HSE06 (relaxed in HSE06) run on O_i in a-InGaZnO4, at a site where it rests at charge 0 as a peroxide ion, with O bonded to In at 2.22 Å, and O bonded to Ga at 1.92 Å, Ga at 2.08 Å, In at 2.39 Å (remark: a learned potential made the glass; not checked against measurements, and a related check on crystals missed; the RPA puts such levels lower in energy; one site in one model; includes a lasting rearrangement of the glass) finished: E_c − ε(2-/0) = 1.22 eV